DFT results

Compound & Space group & Theory & Result \\
\hline
scandium nickel boride Sc2Ni6B & R-3m & DFT (r2SCAN) & plasma frequency 2.93 eV; rms Fermi velocity 2.93 ×10⁵ m/s; resistivity times mean free path 18.1 ×10⁻¹⁶ Ω m²; lowest plasma frequency 2.49 eV; highest plasma frequency 3.64 eV; resistivity times mean free path along best axis 11.9 ×10⁻¹⁶ Ω m² \\
Cu-In-Ga compound Cu6InGa & Pmm2 & DFT (r2SCAN) & plasma frequency 7.77 eV; rms Fermi velocity 9.81 ×10⁵ m/s; resistivity times mean free path 8.40 ×10⁻¹⁶ Ω m²; lowest plasma frequency 7.10 eV; highest plasma frequency 8.49 eV; resistivity times mean free path along best axis 7.39 ×10⁻¹⁶ Ω m² \\
La-Hf-Zr-Ir compound LaHfZrIr2 & I-4m2 & DFT (r2SCAN) & plasma frequency 3.53 eV; rms Fermi velocity 3.85 ×10⁵ m/s; resistivity times mean free path 16.0 ×10⁻¹⁶ Ω m²; lowest plasma frequency 3.02 eV; highest plasma frequency 3.76 eV; resistivity times mean free path along best axis 14.4 ×10⁻¹⁶ Ω m² \\
BaMg2Ag2 & I4/mmm & DFT (r2SCAN) & plasma frequency 4.62 eV; rms Fermi velocity 7.27 ×10⁵ m/s; resistivity times mean free path 17.8 ×10⁻¹⁶ Ω m²; lowest plasma frequency 3.72 eV; highest plasma frequency 5.01 eV; resistivity times mean free path along best axis 15.4 ×10⁻¹⁶ Ω m² \\
Sr-Zn-Al compound Sr3Zn9Al2 & Immm & DFT (r2SCAN) & plasma frequency 4.05 eV; rms Fermi velocity 5.94 ×10⁵ m/s; resistivity times mean free path 19.7 ×10⁻¹⁶ Ω m²; lowest plasma frequency 3.29 eV; highest plasma frequency 4.93 eV; resistivity times mean free path along best axis 13.3 ×10⁻¹⁶ Ω m² \\
Sc-Ru-Cu-Al compound Sc4RuCu2Al & R-3m & DFT (r2SCAN) & plasma frequency 3.74 eV; rms Fermi velocity 4.09 ×10⁵ m/s; resistivity times mean free path 15.1 ×10⁻¹⁶ Ω m²; lowest plasma frequency 2.99 eV; highest plasma frequency 4.06 eV; resistivity times mean free path along best axis 12.9 ×10⁻¹⁶ Ω m² \\
cerium vanadium oxide Ce5V2O12 & P1 & r2SCAN+U & plasma frequency 0.24 eV; rms Fermi velocity 0.20 ×10⁵ m/s; resistivity times mean free path 194 ×10⁻¹⁶ Ω m²; lowest plasma frequency 0.07 eV; highest plasma frequency 0.40 eV; resistivity times mean free path along best axis 77.2 ×10⁻¹⁶ Ω m² \\
Pd-Cu-In compound Pd6CuIn5 & Immm & DFT (r2SCAN) & plasma frequency 6.80 eV; rms Fermi velocity 9.28 ×10⁵ m/s; resistivity times mean free path 10.2 ×10⁻¹⁶ Ω m²; lowest plasma frequency 6.48 eV; highest plasma frequency 7.11 eV; resistivity times mean free path along best axis 9.51 ×10⁻¹⁶ Ω m² \\
yttrium nickel platinum silicide Y2NiPtSi4 & Amm2 & DFT (r2SCAN) & plasma frequency 4.54 eV; rms Fermi velocity 6.27 ×10⁵ m/s; resistivity times mean free path 16.2 ×10⁻¹⁶ Ω m²; lowest plasma frequency 3.55 eV; highest plasma frequency 5.13 eV; resistivity times mean free path along best axis 12.5 ×10⁻¹⁶ Ω m² \\
La4Ge3Si & Pmm2 & DFT (r2SCAN) & plasma frequency 2.88 eV; rms Fermi velocity 4.04 ×10⁵ m/s; resistivity times mean free path 24.9 ×10⁻¹⁶ Ω m²; lowest plasma frequency 1.90 eV; highest plasma frequency 3.96 eV; resistivity times mean free path along best axis 13.4 ×10⁻¹⁶ Ω m² \\
titanium tin antimonide Ti5SnSb2 & I4/mcm & DFT (r2SCAN) & plasma frequency 2.02 eV; rms Fermi velocity 1.85 ×10⁵ m/s; resistivity times mean free path 24.6 ×10⁻¹⁶ Ω m²; lowest plasma frequency 1.66 eV; highest plasma frequency 2.58 eV; resistivity times mean free path along best axis 16.8 ×10⁻¹⁶ Ω m² \\
Ti-Mn-Co compound Ti4MnCo & P4/mmm & DFT (r2SCAN) & plasma frequency 4.06 eV; rms Fermi velocity 3.28 ×10⁵ m/s; resistivity times mean free path 10.4 ×10⁻¹⁶ Ω m²; lowest plasma frequency 3.11 eV; highest plasma frequency 4.46 eV; resistivity times mean free path along best axis 8.81 ×10⁻¹⁶ Ω m² \\
Y-Ru-Ir-Al compound Y2RuIrAl & Imm2 & DFT (r2SCAN) & plasma frequency 3.77 eV; rms Fermi velocity 4.83 ×10⁵ m/s; resistivity times mean free path 17.4 ×10⁻¹⁶ Ω m²; lowest plasma frequency 2.93 eV; highest plasma frequency 4.95 eV; resistivity times mean free path along best axis 10.8 ×10⁻¹⁶ Ω m² \\
Ca-Ag-Sn compound Ca8Ag2Sn & C2/m & DFT (r2SCAN) & plasma frequency 2.27 eV; rms Fermi velocity 3.37 ×10⁵ m/s; resistivity times mean free path 34.8 ×10⁻¹⁶ Ω m²; lowest plasma frequency 1.92 eV; highest plasma frequency 2.43 eV; resistivity times mean free path along best axis 30.6 ×10⁻¹⁶ Ω m² \\
Ba-Sr-In-Sn compound BaSrInSn & Amm2 & DFT (r2SCAN) & plasma frequency 1.86 eV; rms Fermi velocity 3.44 ×10⁵ m/s; resistivity times mean free path 50.9 ×10⁻¹⁶ Ω m²; lowest plasma frequency 0.61 eV; highest plasma frequency 2.87 eV; resistivity times mean free path along best axis 22.8 ×10⁻¹⁶ Ω m² \\
Sr-Pd-Al compound SrPd6Al4 & P-6m2 & DFT (r2SCAN) & plasma frequency 3.86 eV; rms Fermi velocity 4.97 ×10⁵ m/s; resistivity times mean free path 18.7 ×10⁻¹⁶ Ω m²; lowest plasma frequency 3.83 eV; highest plasma frequency 3.92 eV; resistivity times mean free path along best axis 15.9 ×10⁻¹⁶ Ω m² \\
CaScZn2 & P4/mmm & DFT (r2SCAN) & plasma frequency 4.71 eV; rms Fermi velocity 5.59 ×10⁵ m/s; resistivity times mean free path 12.7 ×10⁻¹⁶ Ω m²; lowest plasma frequency 3.03 eV; highest plasma frequency 5.36 eV; resistivity times mean free path along best axis 9.91 ×10⁻¹⁶ Ω m² \\
Sc-Ti-Ru-Rh compound ScTiRuRh & P4mm & DFT (r2SCAN) & plasma frequency 2.98 eV; rms Fermi velocity 4.64 ×10⁵ m/s; resistivity times mean free path 27.6 ×10⁻¹⁶ Ω m²; lowest plasma frequency 2.71 eV; highest plasma frequency 3.10 eV; resistivity times mean free path along best axis 25.0 ×10⁻¹⁶ Ω m² \\
Ca-Cu-In compound Ca4CuIn3 & P4/mmm & DFT (r2SCAN) & plasma frequency 5.35 eV; rms Fermi velocity 7.56 ×10⁵ m/s; resistivity times mean free path 14.5 ×10⁻¹⁶ Ω m²; lowest plasma frequency 4.69 eV; highest plasma frequency 5.65 eV; resistivity times mean free path along best axis 12.8 ×10⁻¹⁶ Ω m² \\
Ca-Ni-Pd-Sn compound Ca2NiPdSn4 & Amm2 & DFT (r2SCAN) & plasma frequency 4.55 eV; rms Fermi velocity 7.33 ×10⁵ m/s; resistivity times mean free path 18.1 ×10⁻¹⁶ Ω m²; lowest plasma frequency 4.46 eV; highest plasma frequency 4.69 eV; resistivity times mean free path along best axis 15.4 ×10⁻¹⁶ Ω m² \\
titanium iron silicide TiFeSi & Pnma & DFT (r2SCAN) & plasma frequency 1.65 eV; rms Fermi velocity 2.46 ×10⁵ m/s; resistivity times mean free path 48.1 ×10⁻¹⁶ Ω m²; lowest plasma frequency 1.56 eV; highest plasma frequency 1.74 eV; resistivity times mean free path along best axis 43.8 ×10⁻¹⁶ Ω m² \\
Y6SiAs2S3 & C2/m & DFT (r2SCAN) & plasma frequency 4.21 eV; rms Fermi velocity 7.89 ×10⁵ m/s; resistivity times mean free path 22.5 ×10⁻¹⁶ Ω m²; lowest plasma frequency 4.15 eV; highest plasma frequency 4.25 eV; resistivity times mean free path along best axis 21.4 ×10⁻¹⁶ Ω m² \\
Sr5YSe6 & C2/m & r2SCAN+rVV10 & plasma frequency 2.59 eV; rms Fermi velocity 5.82 ×10⁵ m/s; resistivity times mean free path 43.5 ×10⁻¹⁶ Ω m²; lowest plasma frequency 2.43 eV; highest plasma frequency 2.83 eV; resistivity times mean free path along best axis 37.4 ×10⁻¹⁶ Ω m² \\
uranium copper phosphide UCu2P2 & P-3m1 & DFT (r2SCAN) & plasma frequency 1.98 eV; rms Fermi velocity 3.01 ×10⁵ m/s; resistivity times mean free path 38.3 ×10⁻¹⁶ Ω m²; lowest plasma frequency 0.31 eV; highest plasma frequency 2.42 eV; resistivity times mean free path along best axis 25.7 ×10⁻¹⁶ Ω m² \\
Rb3Pu2HfS6 & C2/m & r2SCAN+rVV10 & plasma frequency 0.69 eV; rms Fermi velocity 1.02 ×10⁵ m/s; resistivity times mean free path 125 ×10⁻¹⁶ Ω m²; lowest plasma frequency 0.38 eV; highest plasma frequency 0.84 eV; resistivity times mean free path along best axis 76.0 ×10⁻¹⁶ Ω m² \\
BiHf4AsP2 & P-6m2 & DFT (r2SCAN) & plasma frequency 2.47 eV; rms Fermi velocity 4.67 ×10⁵ m/s; resistivity times mean free path 41.5 ×10⁻¹⁶ Ω m²; lowest plasma frequency 1.88 eV; highest plasma frequency 2.72 eV; resistivity times mean free path along best axis 34.9 ×10⁻¹⁶ Ω m² \\
MnNiP & P-62m & DFT (r2SCAN) & plasma frequency 1.87 eV; rms Fermi velocity 2.50 ×10⁵ m/s; resistivity times mean free path 37.5 ×10⁻¹⁶ Ω m²; lowest plasma frequency 1.59 eV; highest plasma frequency 2.00 eV; resistivity times mean free path along best axis 33.1 ×10⁻¹⁶ Ω m² \\
Mg4NiGa & I4/mcm & DFT (r2SCAN) & plasma frequency 5.53 eV; rms Fermi velocity 7.52 ×10⁵ m/s; resistivity times mean free path 12.9 ×10⁻¹⁶ Ω m²; lowest plasma frequency 5.15 eV; highest plasma frequency 5.71 eV; resistivity times mean free path along best axis 12.3 ×10⁻¹⁶ Ω m² \\
Ho-Ni-Ga compound Ho4NiGa12 & Im-3m & DFT (r2SCAN) & plasma frequency 3.37 eV; rms Fermi velocity 6.43 ×10⁵ m/s; resistivity times mean free path 30.0 ×10⁻¹⁶ Ω m² \\
Zr-Co-Pt compound Zr8Co2Pt & C2/m & DFT (r2SCAN) & plasma frequency 2.21 eV; rms Fermi velocity 2.13 ×10⁵ m/s; resistivity times mean free path 23.7 ×10⁻¹⁶ Ω m²; lowest plasma frequency 2.01 eV; highest plasma frequency 2.49 eV; resistivity times mean free path along best axis 20.6 ×10⁻¹⁶ Ω m² \\
La3Mg4Cu4 & Immm & DFT (r2SCAN) & plasma frequency 3.37 eV; rms Fermi velocity 3.65 ×10⁵ m/s; resistivity times mean free path 17.1 ×10⁻¹⁶ Ω m²; lowest plasma frequency 3.00 eV; highest plasma frequency 3.96 eV; resistivity times mean free path along best axis 12.7 ×10⁻¹⁶ Ω m² \\
Ru-Ir compound Ru5Ir & P-62m & DFT (r2SCAN) & plasma frequency 7.56 eV; rms Fermi velocity 6.20 ×10⁵ m/s; resistivity times mean free path 5.61 ×10⁻¹⁶ Ω m²; lowest plasma frequency 7.15 eV; highest plasma frequency 8.31 eV; resistivity times mean free path along best axis 4.60 ×10⁻¹⁶ Ω m² \\